Calculated properties

Calculations on NiAgIn2 (space group No. 10) with PBE yield a density of states within about 0.4 eV of the Fermi energy of 0.383 states/eV per atom. Calculations on Pt3Fe (space group No. 123) (+3.6% biaxial strain in the (001) plane) with PW91 yield a density of states within about 0.4 eV of the Fermi energy of 0.924 states/eV per atom and a largest local magnetic moment (spin contribution) of 3.364 μB. As measured, unstrained Pt3Fe (Cu3Au type, Pm-3m) has an ordered moment of 3.3 μB (for Fe, 0 K, saturation moment).